Simulation summary

| compound | space group | method | ratio of absorption cross-section to particle volume for a small sphere suspended in water at wavelengths of 400 to 700 nm [μm²/μm³] | ratio of absorption cross-section to particle volume for a small sphere suspended in water at wavelengths of 700 to 1350 nm [μm²/μm³] |
|---|---|---|---|---|
| ScHfPd₂ | P4/mmm, tetragonal | DFT (r2SCAN) | 31 | 5.8 |
| PdPt₂Cu | P4/mmm, tetragonal | DFT (r2SCAN) | 15 | 2.8 |
| Ta₃IrAl₂C | Fd3̄m, cubic | DFT (r2SCAN) | 14 | 4.9 |
| SrIn3Ga2 | Immm | DFT (r2SCAN) | 10 | 4.0 |
| Mg3Pd2In | P4/mmm | DFT (r2SCAN) | 17 | 3.1 |
| fct CoPt | - | DFT (r2SCAN) | 12 | 4.0 |
| Cu₂MgTe₃ | P2₁/m, monoclinic | r2SCAN+rVV10 | 15 | 1.4 |
| Sc₃AsTe₂ | C2/m, monoclinic | DFT (r2SCAN) | 12 | 13 |
| V₄Mo₃Sn | P4/mmm, tetragonal | DFT (r2SCAN) | 9.3 | 3.0 |
| SrPd₅Te₂ | Immm, orthorhombic | DFT (r2SCAN) | 24 | 10 |
| Ga3Se4 | P-43m | r2SCAN+rVV10 | 2.0 | 24 |
| RuCuZn₆ | Cmmm, orthorhombic | DFT (r2SCAN) | 13 | 5.2 |
| HfFe₄Ag | F4̄3m, cubic | DFT (r2SCAN) | 17 | 4.0 |
| Sc₄HfN₄ | I4/m, tetragonal | DFT (r2SCAN) | 25 | 9.7 |
| Ag2Sb3S6 | C2/m | DFT (r2SCAN) | 6.7 | 3.0 |
| Ca₂InBi₂ | P6₃/mmc, hexagonal | r2SCAN+rVV10 | 17 | 5.8 |
| Ba2Zn5In | Cmcm | DFT (r2SCAN) | 24 | 4.8 |
| WPt9Al2 | P4/mmm | DFT (r2SCAN) | 8.6 | 2.7 |
| ZrPd₈Ga₂ | C2/m, monoclinic | DFT (r2SCAN) | 14 | 5.2 |
| LaRhZnGe₂ | I4̄m2, tetragonal | DFT (r2SCAN) | 17 | 6.1 |
| IrZn₄ | Im3̄m, cubic | DFT (r2SCAN) | 15 | 11 |
| NdSe2 | P4/nmm | DFT (r2SCAN) | 20 | 8.2 |
| La₈PTe₄S₃ | R3̄m, rhombohedral | r2SCAN+rVV10 | 16 | 18 |
| Na₃Ag₂Sn₄ | C2/m, monoclinic | DFT (r2SCAN) | 10 | 4.5 |
| Ba₃In₁₁ | Immm, orthorhombic | DFT (r2SCAN) | 14 | 4.6 |
| Y₂AuZn | Pm, monoclinic | DFT (r2SCAN) | 29 | 5.4 |
| HfNbMo2 | Fm-3m | DFT (r2SCAN) | 14 | 3.8 |
| ZrAuInGa | Pmmm, orthorhombic | DFT (r2SCAN) | 13 | 5.5 |
| SrRhPtGa2 | I-4m2 | DFT (r2SCAN) | 23 | 6.6 |
| BaSrIn2Sn2 | P63/mmc | DFT (r2SCAN) | 14 | 5.5 |
| CaIrB | Cmce, orthorhombic | DFT (r2SCAN) | 17 | 5.8 |
| Sc₁₀PdAg₃ | P6₃/mmc, hexagonal | DFT (r2SCAN) | 21 | 5.0 |